First-principles data

| Crystal | Symmetry | Case | Functional | Result |
|---|---|---|---|---|
| tetragonal InTe | I4/mcm | [110] axis strained uniaxially by -2.25% | BLYP | E(ε) − E(0) 1.347 meV/atom; uniaxial tensile stress (negative in compression) -0.448 GPa |
| TlGaSSe | R3m | - | PBE | bulk modulus K 46 GPa |
| GdCo4B4 | P42/nmc | -1.2% uniaxial strain along [110] | PBE | N(E) within ~0.4 eV of EF 0.618 states/eV per atom; degree of spin polarisation around EF -0.74 %; largest single-site spin moment (m_max) 6.763 μB; E(ε) − E(0) 1.603 meV/atom; uniaxial tensile stress (negative in compression) -4.440 GPa |
| NaLiAl2S4 | C2221 | - | PBE | direction-averaged hole mass mh (harmonic mean) 1.120 m₀ |